DFT results

Within r²SCAN, the neutral point defect V_O in hafnium(IV) silicate (HfSiO4) (I41/amd, #141) (36-atom cell, from the pure elements) is found to have a formation energy of 6.2 eV.
The neutral point defect V_Mo (site 1 of 3) in WMo3Se2Te6 (P3m1, #156) (36-atom cell, from the pure elements) was studied in rVV10, where its formation energy equals 3.1 eV.